Formula, Space group, Method, Result
BaIr₆NbSi₄, P6/mmm, MACE-MPA-0 (machine-learned potential), energy of formation -0.38 eV per atom
BaMg2Sb2, P-3m1, GW (G0W0 from LDA), calculated band gap 1.37 eV